At the r2SCAN+U level, CrOsO₄ (P2₁/c, monoclinic) shows a ΔE_f of -1.71 eV atom⁻¹.
At the DFT (PBE) level, LiMg₅Sn₃ (Imm2, orthorhombic) shows a ΔE_f of -0.20 eV atom⁻¹.
At the r2SCAN+rVV10 level, BaAuSeF (Cmme, orthorhombic) shows a ΔE_f of -2.25 eV atom⁻¹.
According to r2SCAN meta-GGA, Mn₂AlN₄ (Fd3̄m, cubic) has a ΔE_f of -0.62 eV atom⁻¹.
According to r2SCAN meta-GGA, MgMo₃S₄ (P1̄, triclinic) has a ΔE_f of -0.98 eV atom⁻¹.
At the r2SCAN meta-GGA level, UCrB₄ (Pbam, orthorhombic) shows a ΔE_f of -0.57 eV atom⁻¹.
At the r2SCAN+rVV10 level, Ti(N₃)Cl₃ (P1̄, triclinic) shows a ΔE_f of -0.92 eV atom⁻¹.
According to r2SCAN meta-GGA, OsIrB2 (P-6m2) has a ΔE_f of -0.23 eV atom⁻¹.
According to r2SCAN+U, SrCr₂O₄ (Cmcm, orthorhombic) has a ΔE_f of -2.55 eV atom⁻¹.
According to r2SCAN meta-GGA, LiCo₇ (Im3̄m, cubic) has a ΔE_f of 0.03 eV atom⁻¹.
According to r2SCAN meta-GGA, KBaLaTiO₅ (P4/nmm, tetragonal) has a ΔE_f of -3.06 eV atom⁻¹.
At the r2SCAN+U level, Ag₂MoO₃(SeO₃) (P6₃, hexagonal) shows a ΔE_f of -1.06 eV atom⁻¹.
According to r2SCAN+rVV10, HgPd₂Te₃ (P3̄m1, trigonal) has a ΔE_f of -0.34 eV atom⁻¹.
According to r2SCAN+U, MgPt₃O₆ (Cmmm, orthorhombic) has a ΔE_f of -1.22 eV atom⁻¹.
According to r2SCAN+rVV10, Ba₂Zn₂Sb₃As (P4mm, tetragonal) has a ΔE_f of -0.79 eV atom⁻¹.
At the r2SCAN+U level, BaNiO2 (Pmmm) shows a ΔE_f of -1.86 eV atom⁻¹.